{"formula": "SrRhGa3", "sg": "I4mm", "case": "(100) surface, 13.0 Å film", "xc": "r²SCAN", "remark": "doubtful: the cell's symmetry or starting geometry may have kept it from a lower structure", "mean nearest-neighbor separation [angstrom]": 2.621, "film thickness t from the outermost nuclear positions [angstrom]": 12.30, "minimum interatomic distance [angstrom]": 2.364}
{"formula": "Cd2ZnWO6(010)", "sg": "P21/c", "case": "11.0 Å thick film", "xc": "HSE12", "theoretical minimum direct energy gap [eV]": 4.285}